Formula; Symmetry; System; Theory; Remark; Result
rutile SnO2; P42/mnm; -1.5% biaxial strain in the (100) plane; rigid-ion Morse (force field); -; "energy relative to the unstrained cell 5.582 meV/atom; mean in-plane stress, positive in tension -5.051 GPa"
MgHCl; P6₃/mmc; -; GW (G0W0 from PBE); -; calculated smallest direct gap 5.585 eV
CdZnAgPd; F4̄3m; -; r²SCAN; -; volume 16.3 Å³ per atom
SnSc₂O; P6₃/mmc; -; OFR2; -; volume 16.4 Å³ per atom
VTiTa₂O₈; Cmmm; -; PET-OMat-S (machine-learned potential); -; lowest optical phonon at the zone centre (negative if imaginary) 44.41 cm⁻¹
RuMoS4Cl; P4/nmm; -; PBEsol+DMFT; -; "largest lasting moment of a d shell in the paramagnet 0.250 μB; largest instantaneous moment of a d shell 1.751 μB; mass enhancement of the quasiparticles 1.151"
FeCuLuBaO₅; P4mm; -; r²SCAN; "not the ground state; doubtful: two programs disagree under PBEsol"; extinction coefficient at 589 nm 0.210
WNb₂TaTe₈; P6̄m2; -; r2SCAN-L; -; calculated band gap 0.00 eV